| Compound | Space group | System | experiment | Theory | Remark | Result |
|---|---|---|---|---|---|---|
| Ga2AsSb | Pmm2 | +2.4% biaxial strain in the (100) plane, other dimensions held | - | PBE | - | mean distance to the nearest neighbour 2.593 Å; shortest distance from As to its first shell of neighbours 2.549 Å; longest distance from As to its first shell of neighbours 2.586 Å |
| Y2Sc3InN6 | Cm | - | - | PBE | - | lattice constant a 17.17 Å; lattice constant b 3.318 Å; lattice constant c 5.712 Å; density 5.518 g/cm³; mean distance to the nearest neighbour 2.296 Å; β of the conventional cell 108.8 ° |
| beta-Si3N4 | P63/m | started as P63 | Si3N4 (amorphous): band gap = 5.0 eV (approximate value) | HSE06@PBE | - | computed band gap 5.75 eV |
| ordered Ga0.25Al0.75N | Pm | Pm order with 38% unlike pairs | - | r²SCAN+rVV10 | doubtful: it includes the strain energy of another functional's geometry | energy of formation -1.48 eV/atom |